First-principles data

With PET-OMat-S (machine-learned potential), we obtain for RhIr2Al3 (P4/mmm) a frequency of the lowest Γ-point optical mode (negative values denote imaginary frequencies) of 90.33 1/cm. Calculations on alpha-Ti (P63/mmc) (+3% shear strain between [11-20] and [1-100]) with PBEsol yield a frequency of the lowest Γ-point optical mode (negative values denote imaginary frequencies) of 125.0 1/cm. With PBEsol, we obtain for W3Hg (Pm-3n) (constrained to the Ta3Hg lattice) a frequency of the lowest Γ-point optical mode (negative values denote imaginary frequencies) of 32.17 1/cm. Calculations on Zn2TiSnO6 (R3) (constrained to the Zn2HfSnO6 lattice) with r2SCAN yield a frequency of the lowest Γ-point optical mode (negative values denote imaginary frequencies) of 79.55 1/cm. Calculations on MgCuZn2 (P63/mmc) with PBEsol yield a frequency of the lowest Γ-point optical mode (negative values denote imaginary frequencies) of 55.80 1/cm. Calculations on Pd4Au (C2/m) with HSE06 yield a frequency of the lowest Γ-point optical mode (negative values denote imaginary frequencies) of 42.79 1/cm. With r2SCAN+D3(BJ), we obtain for Sn2S3Te (P-3m1) a frequency of the lowest Γ-point optical mode (negative values denote imaginary frequencies) of 64.67 1/cm. Calculations on CuO (P42/mmc) with PBEsol yield a frequency of the lowest Γ-point optical mode (negative values denote imaginary frequencies) of 175.9 1/cm.